{"compound": "IrCuZnGa", "space_group": "No. 119", "method": "r²SCAN", "elastic constant (C11) [GPa]": 237, "elastic constant (C12) [GPa]": 149, "elastic constant (C13) [GPa]": 166, "elastic constant (C33) [GPa]": 236, "elastic constant (C44) [GPa]": 69.8, "elastic constant (C66) [GPa]": 110}
{"compound": "Ca4Ta2O9", "space_group": "P21/c", "method": "r²SCAN", "mean electron mass [m_e]": 1.40}
{"compound": "Mg2HgS3", "space_group": "No. 43", "method": "r2SCAN + SOC", "valence spin splitting [meV]": 0.00, "conduction spin splitting [meV]": 0.00}
{"compound": "CaCuScTeS2", "space_group": "Cmcm", "method": "r²SCAN", "electron density of states mass [m_e]": 1.5, "effective density of conduction states at 300 K [per cm³]": 4.7e+19, "distance to the next conduction band [eV]": 0.13, "hole mass [m_e]": 0.43, "hole density of states mass [m_e]": 1.0, "effective density of valence states at 300 K [per cm³]": 2.5e+19}
{"compound": "NaPu(PO4)2", "space_group": "C2/m", "method": "r²SCAN", "electron density of states mass [m_e]": 17, "effective density of conduction states at 300 K [per cm³]": 1.7e+21, "distance to the next conduction band of its spin [eV]": 0.20, "distance to the conduction bottom of the other spin [eV]": 0.61, "hole mass [m_e]": 3.4, "hole density of states mass [m_e]": 3.3}
{"compound": "Cu3Ag", "space_group": "No. 15", "method": "r²SCAN", "interband ε2 (0.5 eV)": 14, "interband ε2 (0.75 eV)": 3.9, "interband ε2 (1 eV)": 1.8, "interband ε2 (1.25 eV)": 0.94, "interband ε2 (1.5 eV)": 0.58, "interband ε2 (2 eV)": 5.7}
{"compound": "RhAl5", "space_group": "Pmma", "method": "r²SCAN", "interband ε2 (0.5 eV)": 37, "interband ε2 (0.75 eV)": 48, "interband ε2 (1 eV)": 59, "interband ε2 (1.25 eV)": 50, "interband ε2 (1.5 eV)": 36, "interband ε2 (2 eV)": 36}
{"compound": "Sc4Pd2PtAg", "space_group": "No. 166", "method": "r²SCAN", "states at Fermi level with spin-orbit coupling [per eV per atom]": 0.56}